At the hybrid DFT (HSE06) level, a Pd-for-In substitution (Pd$_{In}$) in InAl$_{7}$N$_{8}$ [Cm] (alloy with ordered site occupancies) shows an emission width at 300 K (hole capture at charge -1) of 0.48 eV. At the DFT (r2SCAN) level, a silicon vacancy close to the Si(001)/HfSiO$_{4}$ interface (Si region, 4.6 Å from its upper (001) boundary with HfSiO$_{4}$ (interface no. 1), 4 Si in the site's first coordination shell) (remark: one site in one model; a nearby site is lower; a lower state of another sort isn't counted; not converged with the cell's size; the same calculation in HSE06 missed its lab check) shows a transition level above valence band of Si (0/-1) of 0.51 eV.